Simulation summary

Q: What does r²SCAN give for ScNiAs in No. 189?
A: The shear modulus is 70 GPa and the E is 179 GPa.

Q: What does r²SCAN+U give for Mg4Fe7Cr(SO4)8F8 in No. 2?
A: The shear modulus is 36 GPa and the E is 92 GPa.

Q: What does r²SCAN give for Ti4Hg2C3 in No. 164?
A: The shear modulus is 70 GPa and the E is 182 GPa.

Q: What does r²SCAN give for YZrNi2 in No. 11?
A: The shear modulus is 30.2 GPa and the E is 82.7 GPa.

Q: What does r²SCAN give for Zr24IrO47 in No. 1?
A: The shear modulus is 80 GPa and the E is 211 GPa.

Task: estimate the r²SCAN result for Ni3GeSi5 in P-3m1.
Answer: shear modulus 54 GPa and E 145 GPa

Task: estimate the r²SCAN result for Cu3AsTe4 in No. 31.
Answer: shear modulus 22 GPa and E 58 GPa

Q: What does r²SCAN give for La2CoOsAl4 in No. 11?
A: The shear modulus is 37 GPa and the E is 97 GPa.

Task: estimate the r²SCAN result for cubic Hf3N4 in I-43d.
Answer: shear modulus 117 GPa and E 297 GPa

Q: What does r²SCAN give for Sc4As2O in No. 139?
A: The shear modulus is 58 GPa and the E is 147 GPa.

Task: estimate the r²SCAN result for Ni5Rh2Ga in No. 123.
Answer: shear modulus 83 GPa and E 222 GPa

Q: What does r²SCAN+U give for Sr4U2O9 in No. 14?
A: The shear modulus is 51 GPa and the E is 132 GPa.

Q: What does r²SCAN give for GaAl3P4 in Pmn21?
A: The shear modulus is 52 GPa and the E is 130 GPa.

Task: estimate the r²SCAN result for Ni3Ga3Ge2 in No. 160.
Answer: shear modulus 59.5 GPa and E 155 GPa

Task: estimate the r²SCAN result for L12 LiAl3.
Answer: shear modulus 50 GPa and E 120 GPa

Q: What does r²SCAN+rVV10 give for NaMg23ON7F24 in No. 99?
A: The shear modulus is 90 GPa and the E is 215 GPa.

Q: What does r²SCAN give for Ta4GeC3 in R-3m?
A: The shear modulus is 145 GPa and the E is 368 GPa.

Q: What does r²SCAN give for Tl2UO4 in No. 64?
A: The shear modulus is 10 GPa and the E is 27 GPa.

Q: What does r²SCAN give for CuVMoS4 in No. 14?
A: The shear modulus is 52 GPa and the E is 131 GPa.

Task: estimate the r²SCAN+rVV10 result for Na4Mg2Sn6B9N9Se16 in No. 187.
Answer: shear modulus 27 GPa and E 68 GPa

Q: What does r²SCAN+rVV10 give for Ca3CdO4 in Cmmm?
A: The shear modulus is 73 GPa and the E is 185 GPa.

Task: estimate the GGA-PBEsol result for La6IrGa2 in P-62m.
Answer: shear modulus 13 GPa and E 35 GPa

Q: What does r²SCAN+rVV10 give for BaIr4Al5 in No. 129?
A: The shear modulus is 34 GPa and the E is 88 GPa.

Q: What does r²SCAN give for BaCeO(O2)2 in No. 47?
A: The shear modulus is 65 GPa and the E is 165 GPa.